Calculated properties

We ran r²SCAN+rVV10 on an F atom (in F4W; bonded to W; one of 3 alike) of the adsorbed product of the step WF5* → WF4* + F* (earlier: WF6 dissociates at its bond to F) on adsorbate-free wurtzite-type ZnO(10-10) (coverage 0.75 × 10¹⁴ cm⁻²) (remark: the product may have lower forms) and found that its bond length d(F-W) is 1.87 Å and its vertical distance above the highest heavy atom of the adsorbate-free surface is 1.8 Å.